DFT results

Compound	Case	Functional	Remark	Result
(101) surface of α-cristobalite SiO₂ with a single-silanol density of 4.9 nm⁻²	N atom (in C12H16HfN; bonded to 2 H and Hf; accepting 2 H bonds from O) of the adsorbed product of the step O-Hf(MeCp)2(OMe)* + NH3 → O-Hf(MeCp)2(NH2)* + MeOH (earlier: Hf(MeCp)2Me(OMe) binds at O-H and loses Me as CH4), surface coverage 0.61 nm⁻²	r2SCAN on r2SCAN+rVV10 geometries	the product may have lower forms	Bader charge of N (ground state) -1.42 e; Bader charge of N (with the core hole, counting its charge) -1.32 e; adsorbate's gain of Bader electrons with the core hole (which overstates the charge transfer) 0.13
zinc-blende Ge₀.₅Si₀.₅	zirconium-for-germanium substitution (ZrGe), Δμi = 0 for all elements, relative to the elemental phases	rev-vdW-DF2 with HSE06 band edges	not checked against measurements	formation energy with Fermi level in mid gap 2.07 eV; most stable charge with Fermi level in mid gap 0.00 e